{"compound": "4H-carborundum", "space_group": "P6_3mc", "system": "substitutional zinc impurity at the silicon site, 4H polytype, hexagonal (h) Si site, neutral, 2 unpaired electrons, averaged over directions", "method": "PBEsol (partly with r2SCAN force constants) + T-matrix and Boltzmann transport", "remark": "the same calculation in r2SCAN missed its lab check; leaves out scattering by the defect's spin or reorientation; rough, as its electronic state depends on the k-points; sensitive to a small gap between the defect's levels", "number density of defects degrading the 300 K lattice thermal conductivity by 10% [per cm³]": 1.8e+18, "number density of defects degrading the 300 K lattice thermal conductivity by 50% [per cm³]": 4.7e+19}
{"compound": "wurtzite AlN", "space_group": "P63mc", "system": "interstitial As, charge -1, no free-carrier scattering, averaged over directions", "method": "PBEsol (partly with r2SCAN force constants) + T-matrix and Boltzmann transport", "remark": "the same calculation in r2SCAN missed its lab check on dopants that give free carriers; the defect's scattering is probably a little low; rough, as an atom is too loosely held to be harmonic", "number density of defects degrading the 300 K lattice thermal conductivity by 10% [per cm³]": 1e+18, "number density of defects degrading the 300 K lattice thermal conductivity by 50% [per cm³]": 1.7e+19}